Q: What does SevenNet-l3i5 (machine-learned potential) give for ordered CdS0.5Se0.5 (space group R3m) (R3m order with 38% unlike pairs)?
A: The enthalpy of formation is -0.6 eV atom⁻¹.

Q: What does TPSS give for rock-salt lithium hydride (+1.6% uniaxial strain along [111], other dimensions held)?
A: The calculated minimum direct band gap is 3.467 eV.

Task: estimate the GGA-PBEsol result for m-hafnium oxide (+2% biaxial strain in the (001) plane, other dimensions held).
Answer: electron band mass 1.54 mₑ

Q: What does GGA-PBE give for NbSiC2 (space group P63mc) (at 10 GPa)?
A: The calculated band gap is 0.0 eV.